{"formula": "InGa3Sb3As", "sg": "P3m1", "xc": "r²SCAN", "Voigt–Reuss–Hill shear modulus [GPa]": 30.36, "Young's modulus E in the Hill approximation [GPa]": 76.58, "elastic tensor component C11 [GPa]": 95.08, "elastic tensor component C12 [GPa]": 36.38, "elastic tensor component C13 [GPa]": 24.28, "elastic tensor component C33 [GPa]": 121.3}
{"formula": "Sc4Sb2O", "sg": "I4/mmm", "xc": "MACE-MPA-0 (machine-learned potential)", "Voigt–Reuss–Hill shear modulus [GPa]": 17.17, "Young's modulus E in the Hill approximation [GPa]": 48.18, "elastic tensor component C11 [GPa]": 139.5, "elastic tensor component C12 [GPa]": 62.94, "elastic tensor component C13 [GPa]": 55.01, "elastic tensor component C33 [GPa]": 121.0}
{"formula": "ordered Cd0.5Zn0.5Te", "sg": "P-4m2", "xc": "GGA-PBE", "Voigt–Reuss–Hill shear modulus [GPa]": 17.50, "Young's modulus E in the Hill approximation [GPa]": 45.86, "elastic tensor component C11 [GPa]": 67.15, "elastic tensor component C12 [GPa]": 20.07, "elastic tensor component C13 [GPa]": 32.99}
{"formula": "body-centered tetragonal carbon", "xc": "r²SCAN", "Voigt–Reuss–Hill shear modulus [GPa]": 443.1, "Young's modulus E in the Hill approximation [GPa]": 981.6, "elastic tensor component C11 [GPa]": 972.2, "elastic tensor component C12 [GPa]": 177.2, "elastic tensor component C13 [GPa]": 53.51, "experiment": "C (diamond, Fd-3m): shear modulus 535 GPa (Voigt-Reuss-Hill average), Young's modulus 1200 GPa (298 K)"}
{"formula": "Zr2Ge2PCl", "sg": "P4mm", "xc": "PET-MAD-S 1.6 (machine-learned potential)", "Voigt–Reuss–Hill shear modulus [GPa]": 66.79, "Young's modulus E in the Hill approximation [GPa]": 167.0, "elastic tensor component C11 [GPa]": 179.0, "elastic tensor component C12 [GPa]": 76.86, "elastic tensor component C13 [GPa]": 71.88, "elastic tensor component C33 [GPa]": 205.2}
{"formula": "ordered Sn2.5Ge1.5Pb", "sg": "Cm", "xc": "PET-MAD-S 1.6 (machine-learned potential)", "Voigt–Reuss–Hill shear modulus [GPa]": 19.68, "Young's modulus E in the Hill approximation [GPa]": 51.30, "ν (Hill average)": 0.304, "longitudinal wave speed c_L in a polycrystal [km/s]": 3.350, "isotropic aggregate V_S [km/s]": 1.779, "θ_D from elastic constants [K]": 185.0}
{"formula": "Ga3As2Sb", "sg": "P3m1", "xc": "GGA-PBEsol", "Voigt–Reuss–Hill shear modulus [GPa]": 36.51, "Young's modulus E in the Hill approximation [GPa]": 91.43, "elastic tensor component C11 [GPa]": 114.0, "elastic tensor component C12 [GPa]": 38.01, "elastic tensor component C13 [GPa]": 30.22, "elastic tensor component C33 [GPa]": 128.1}
{"formula": "ordered Mg0.5Zn0.5Se", "sg": "P3m1", "xc": "SevenNet-0 (machine-learned potential)", "Voigt–Reuss–Hill shear modulus [GPa]": 18.55, "Young's modulus E in the Hill approximation [GPa]": 49.53, "elastic tensor component C11 [GPa]": 75.11, "elastic tensor component C12 [GPa]": 39.63, "elastic tensor component C13 [GPa]": 32.44, "elastic tensor component C33 [GPa]": 90.87}
{"formula": "Na2ClBr", "sg": "R-3m", "case": "on the lattice of Ag2ClBr", "xc": "DFT-LDA", "Voigt–Reuss–Hill shear modulus [GPa]": 19.65, "Young's modulus E in the Hill approximation [GPa]": 51.09, "elastic tensor component C11 [GPa]": 67.63, "elastic tensor component C12 [GPa]": 25.64, "elastic tensor component C13 [GPa]": 34.89}
{"formula": "CuCdS2", "sg": "C2/m", "xc": "PET-OMAD-S (machine-learned potential)", "Voigt–Reuss–Hill shear modulus [GPa]": 17.27, "Young's modulus E in the Hill approximation [GPa]": 47.08, "ν (Hill average)": 0.363, "longitudinal wave speed c_L in a polycrystal [km/s]": 3.874, "isotropic aggregate V_S [km/s]": 1.795, "θ_D from elastic constants [K]": 227.2}
{"formula": "ordered In0.375Ga0.625Sb", "sg": "Pm", "xc": "PET-OMAD-S (machine-learned potential)", "Voigt–Reuss–Hill shear modulus [GPa]": 23.17, "Young's modulus E in the Hill approximation [GPa]": 59.16}
{"formula": "Mn3CoNi4", "sg": "Cmmm", "xc": "MACE-MPA-0 (machine-learned potential)", "remark": "doubtful: it relaxed to a cell whose proportions differ from the given one's by over 8%", "Voigt–Reuss–Hill shear modulus [GPa]": 83.52, "Young's modulus E in the Hill approximation [GPa]": 207.2}